First-principles data

r²SCAN + Landauer transport gives Ni at the Σ3 (112)[1-10] coherent twin boundary in bcc Mo (sitting substitutionally on Mo positions, solute excess counted as 1.37 solute atoms per nm²) (remark: this method missed its lab check on pure metals' clean boundaries; may not be converged) an impurity-induced excess boundary resistance (resistance × area) of 0.048 fΩ m², a RA product of 0.709 fΩ m², a R̄ of 45.9 % and a conductance per area from the Landauer formula of 0.6484 ×10¹⁵ S/m².
r²SCAN on r²SCAN+rVV10 geometries gives a surface Si atom (bonded to 4 O; 2.4 Å below the surface's top heavy atom; one of 4 alike) of α-cristobalite SiO2(101) surface with 4.9 F atoms per nm² a Q_Bader of Si (ground state) of 3.24 e and a q_Bader(Si) with the core hole (hole charge included) of 3.53 e.
DFT-HSE06 gives F_i in low-density a-InGaZnO4 (ρ = 5.53 g/cm³) (fluoride site in the -1 state, F–cation distances 2.13 Å (Zn), 2.16 Å (In), 2.38 Å (In), EF at the CB edge, vs. ½F2) (remark: a learned potential made the glass; not checked against measurements; one site in one model) an energy required to form the defect in charge state -1 of -3.20 eV.
r²SCAN+rVV10 predicts that a freestanding (100)-oriented HfO2 thin film 6 cation layers thick, cut from the ferroelectric orthorhombic Pca2_1 phase (polar axis [001], 2 added O (peroxo) per side per 25 Å² cell) (remark: not checked against measurements) has a ⟨d_bond⟩ in cation layer 1 from the surface (both faces averaged) of 2.093 Å, a ⟨d_bond⟩ in cation layer 2 from the surface (both faces averaged) of 2.119 Å and a ⟨d_bond⟩ in cation layer 3 from the surface (both faces averaged) of 2.124 Å.
transition-state theory on optB88-vdW//r²SCAN+rVV10 predicts that the reaction MoO2Cl2 → MoO2Cl* + Cl* at a full inhibitor layer of pyridine (bound by pyridine → pyridine*; 2.5 per nm²) on bare Ru(0001) surface (1.57 nm² supercell, gas pressure 10 Pa) (remark: not checked against measurements; a lower path may exist; from a constrained structure, not a true saddle; the inhibitors move aside, over an unknown barrier; the top may be a constrained point on the way into the layer; with estimated vibrations) has an Arrhenius parameter Ea for the rate constant from the adsorbed state at 400 °C of 1.40 eV, a base-10 logarithm of the unimolecular rate constant from the adsorbed state in s⁻¹ at 400 °C of 2.7, a log10 of the back-reaction rate constant in s⁻¹ at 400 °C of -3.6 and a decadic logarithm of the reaction probability per incident molecule at 400 °C of -1.2.
ωB97M-V//ωB97X-D3(BJ) predicts that dissociative electron attachment to gas-phase CH3CHF2 forming CH3⁻ and CHF2 (parent molecule: 1,1-difluoroethane) (remark: not checked against measurements) has a thermodynamic threshold energy at 0 K of 4.09 eV.
transition-state theory on optB88-vdW//r²SCAN+rVV10 predicts that methoxo(methyl)bis(methylcyclopentadienyl)hafnium adsorbed on H-passivated Si(100)-2×1 with each dimer atom bonded to one H (1.18 nm² supercell, gas pressure 10 Pa) (remark: not checked against measurements) has a log10(θ) at adsorption-desorption equilibrium for the intact molecule, 250 °C, reactions ignored of -6.8.
r²SCAN ΔSCF on r²SCAN+rVV10 geometries gives a surface O atom (bonded to H and 2 Al; donating an H bond to O; 2.5 Å below the adsorbate-free surface's top heavy atom) beside intact adsorbed SiH2 on amorphous Al2O3 bearing 7.2 OH groups per square nanometer (areal coverage of 0.90 per square nanometer) (remark: its lab check passed, but had no case like this; one small patch, and a learned potential made the glass; the surface is metastable, as it has a lower form; at best metastable, as a reacted form is lower; a bond of the surface opens) an O 1s binding energy (referenced to the vacuum level of the adsorbate-free surface, calibrated to one measured line) of 538.14 eV, an O 1s CLS relative to the substrate component of 2.11 eV, an O 1s CLS in the initial-state approximation, relative to the substrate peak of 1.56 eV and an O 1s XPS shift due to final-state effects, measured from the substrate's own peak of 0.55 eV.